Simulation summary

formula  space group  case  theory  remark  result
H<sub>2</sub>O<sub>2</sub>/NH<sub>3</sub>-mediated oxidation of the Si-Si bond of SiH(OSiH<sub>3</sub>)(SiH<sub>3</sub>)-SiH<sub>3</sub> (cluster model for native silicon oxide) in water  -  microsolvated by 3 additional waters, 1 M etchant with its components preassociated, oxidation via a stepwise route  ωB97M-V/C-PCM//B3LYP-D4  this method missed its lab check; the change with temperature is unreliable  per-bond log10 TST rate (rate in s⁻¹) for 1 M preassociated etchant at T = 80 °C 3.0
m-hafnium dioxide  -  niobium–tin complex (NbHf–SnHf), charge -2, spin 1/2, about C1 symmetry, nucleus: Sn with 3 O at 2.15 to 2.25 Å, part of the defect, 3.22 Å from the atom with the most spin  DFT-HSE06  the isotropic part lacks core polarization  smallest-magnitude principal value of the ¹¹⁹Sn hyperfine tensor 197 MHz; principal ¹¹⁹Sn hyperfine coupling constant of intermediate magnitude 201 MHz; largest-magnitude principal value of the ¹¹⁹Sn hyperfine tensor 203 MHz
a free-standing (101) film of 8 cation layers cut from polar orthorhombic (Pca21) Hf0.5Zr0.5O2  -  polar axis c, Hf and Zr in alternate planes, with 1 × (O added as a peroxide) on each face per 37 Å² cell  r²SCAN+rVV10  the same calculation in HSE06 missed its lab check; it may have no barrier to the lower form; only metastable; the k-mesh can miss a band edge  ionisation energy from the bulk band edge (polarisation's positive face) 6.29 eV; IP (bulk VBM, P⁻ surface) 8.51 eV
TS1 for HF-induced cleavage of the Si-Si bond of the Si cluster model SiH<sub>2</sub>(SiH<sub>3</sub>)-SiH<sub>3</sub> in water  -  2 further explicit waters, etchant at 1 mol/L, associative path; at this point: Si-F forms and 2 H transfers  B3LYP-D4/C-PCM  -  Si–Si distance to the leaving group 2.350 Å; modulus of the imaginary frequency ω<sub>i</sub> 84 cm-1; incipient Si–F bond length 1.797 Å; ∠(incoming group···central atom–leaving group) 93 degrees
amorphous In-Ga-Zn oxide (In:Ga:Zn = 1:3:2)  -  Ga atom (bonded to 4 O; 2.89 Å from the defect) at an O vacancy (charge 0; the missing O was bonded to 2 In and 1 Ga; nearest metals In at 1.3 Å, In at 1.8 Å, Ga at 2.9 Å, Zn at 3.3 Å and Zn at 3.5 Å)  HSE06 on r²SCAN geometries  such values missed their lab check; a learned potential made the glass  C_Q (e²qQ/h) of ⁷¹Ga 27.0 MHz
non-crystalline Ga-Zn oxide of metal composition Ga:Zn = 2:1  -  O atom (bonded to 2 Ga and 1 Zn; 3.62 Å from the defect) at an O vacancy (charge +2; the missing O was bonded to 2 Ga and 1 Zn; nearest metals Ga at 2.1 Å, Zn at 2.1 Å, Ga at 2.5 Å, Zn at 2.8 Å and Ga at 3.1 Å)  HSE06 on r²SCAN geometries  such values missed their lab check; a learned potential made the glass; includes a lasting rearrangement of the glass  ¹⁷O QCC (C_Q) 6.13 MHz
alpha-aluminium oxide  R-3c, #167  zirconium–zirconium complex (ZrAl–ZrAl), charge 0, atom: O with 2 Al at 1.83 Å and 2 Zr at 2.17 Å, 2.2 Å from the defect  DFT-r2SCAN  the ground state's spin is unsure  ground-state q<sub>Bader</sub>(O) -1.54 e; change in O Bader charge relative to the perfect crystal 0.13 e
Fe(C<sub>2</sub>H<sub>4</sub>NO<sub>2</sub>)(H<sub>2</sub>O)<sub>4</sub>+ + C<sub>2</sub>H<sub>4</sub>NO<sub>2</sub>- = Fe(C<sub>2</sub>H<sub>4</sub>NO<sub>2</sub>)<sub>2</sub>(H<sub>2</sub>O)<sub>2</sub> + 2 H<sub>2</sub>O (in aqueous solution)  -  ligand, in any protonation state: glycinate  ωB97M-V/SMD//B3LYP-D4 with no outer waters  this method missed its lab check; the method's mean absolute error on like measurements is 9.3 log units  log K for binding at 25 °C 9.6; standard molar Gibbs energy of reaction at 25 °C -54.7 kJ mol⁻¹
freestanding (101)-oriented tetragonal ZrO<sub>2</sub> (P42/nmc) thin film with a thickness of 6 cation layers  -  Miller indices for a 3.6 × 3.6 × 5.2 Å cell, 1×2 supercell, unpassivated, 2 Al_Zr + 1 V_O per 91 Å² cell, dopants in the surface cation layer  r²SCAN+rVV10  not checked against measurements  effective coordination number averaged over Al sites 4.0; average length of the bonds formed by aluminum 1.790 Å; average atoms-in-molecules (AIM) charge on aluminum 2.48 e; smallest aluminum–aluminum spacing 4.43 Å; minimum distance r<sub>min</sub> from Al to the O vacancy site 2.41 Å; change in bond vectors far from the dopant atoms (mean) 0.01 Å
Sb on W's site in amorphous W64B20N16  -  mean over sites  DFT-r2SCAN  not checked against measurements; a learned potential made the glass; other atoms move most in some hops; some hops don't start from their lowest state; some hops differ from the host atom's; only 2 sites gave a value; sites were chosen for an easy hop of the host's atom  activation energy of the vacancy hop relative to that of W itself (difference in barriers minus vacancy binding) -1.64 eV
surface step MoO<sub>2</sub>I<sub>2</sub>* + B* → MoO<sub>2</sub>I* + BI* on an Mo(321) slab carrying 16.2 preadsorbed B atoms per nm²  -  slab cell with a surface area of 1.11 nm²  optB88-vdW//rev-vdW-DF2  the same calculation in rev-vdW-DF2 missed its lab check on clean surfaces' barriers; the search may have missed a lower arrangement of the layer; the clean surface's value is doubtful  transition-state energy relative to that on the clean surface, both referenced to the gas phase 3.66 eV
In-Ga-Zn oxide (amorphous, 2:3:1 metal atomic ratio)  -  In atom (bonded to 6 O; to 5 O without the defect; 3.38 Å from the defect) at an O vacancy (charge +2; the missing O was bonded to 2 In, 1 Ga and 1 Zn; nearest metals In at 2.3 Å, In at 2.6 Å, Zn at 2.7 Å, Ga at 2.7 Å and In at 3.4 Å)  LAK on r²SCAN geometries  such values missed their lab check, which had only other elements; a learned potential made the glass  ¹¹⁵In C_Q 204 MHz
formation of acac* and Si(CH<sub>3</sub>)<sub>3</sub>* from Si(CH<sub>3</sub>)<sub>3</sub>(OC(CH<sub>3</sub>)(CHC(CH<sub>3</sub>)(O)))* on the (111) surface of nickel  -  acac: acetylacetonate  harmonic transition-state theory on r²SCAN+rVV10//rev-vdW-DF2  the same calculation in rev-vdW-DF2 missed its lab check on barriers  log10(k<sub>1</sub>/s⁻¹), forward step, T = 200 °C 0.1; log10(k<sub>1</sub>/s⁻¹), forward step, T = 300 °C 2.2; log10(k<sub>1</sub>/s⁻¹), forward step, T = 400 °C 3.7; log₁₀(k_−1/s⁻¹), reverse step, per site with θ = 1 for each reacting adsorbate, T = 300 °C 2.7; log₁₀ of the surface reaction probability per collision from the gas phase at 300 °C 0.0
non-crystalline Ga-Zn oxide of metal composition Ga:Zn = 5:1  -  O atom (neighbours Ga at 1.93 Å (which has 4 O), Ga at 1.95 Å (5 O), Ga at 1.95 Å (3 O), Zn at 2.37 Å (6 O); 2.67 Å from the defect) at an O vacancy (charge 0; the missing O was bonded to 3 Ga; nearest metals Ga at 1.5 Å, Ga at 1.6 Å, Ga at 2.8 Å, Ga at 3.1 Å and Ga at 3.7 Å)  HSE06 on r²SCAN geometries  such values missed their lab check; a learned potential made the glass  ¹⁷O QCC (C_Q) 2.53 MHz; η<sub>Q</sub> 0.47
an N vacancy with added F near the interface of Al2O3 on GaN(0001)  -  4.1 Å into the GaN from interface 1, the Ga face, (0001), of GaN against Al2O3  TASK  one site in one model; a metastable level in HSE06; the same calculation in HSE06 missed its lab check  (+2/+1) charge transition level above the VBM of GaN 2.57 eV; (+1/0) charge transition level above the VBM of GaN 2.10 eV
hexagonal lanthanum(III) oxide  P-3m1, #164  aluminum–germanium complex (AlLa–GeLa), charge 0, spin 1/2, about C1 symmetry, nucleus: La with 7 O at 2.34 to 2.76 Å, 3.8 Å from the atom with the most spin, mean of 2 alike  DD-PBE0 on HSE06 geometries  this charge is never the stable one  ∫(ρ↑ − ρ↓) dV over the atom's Voronoi cell 0.005 electrons